{"compound": "Pd/1H-MoS2 free-standing monolayer with one S2 double vacancy, both S atoms of a column removed (one Pd atom)", "method": "r²SCAN+rVV10", "remark": "not checked against measurements", "barrier to cross the sheet from its landing position [eV]": 3.83}
{"compound": "single Ti atom on free-standing graphene with a six-atom vacancy (one ring removed) whose 6 edge atoms are substituted by N", "method": "r²SCAN+rVV10", "remark": "not checked against measurements; the atom falls into the opening, which then holds it; leaving the opening costs more", "barrier to cross the sheet from its landing position [eV]": 0.00}
{"compound": "isolated K atom on a suspended pristine 1T-PtS2 monolayer", "method": "r²SCAN+rVV10", "remark": "not checked against measurements; assumes that the spin changes freely", "barrier to cross the sheet from its landing position [eV]": 6.47}
{"compound": "one Sr atom on free-standing pristine monolayer 1H-MoTe2", "method": "RPBE on r²SCAN+rVV10 geometries", "remark": "not checked against measurements; assumes that the spin changes freely", "barrier to cross the sheet from its landing position [eV]": 3.13}